DFT results

formula	symmetry	functional	surface energy [J/m²]
Cd₂Si₂AsP₃(101) slab	C2	r2SCAN	0.78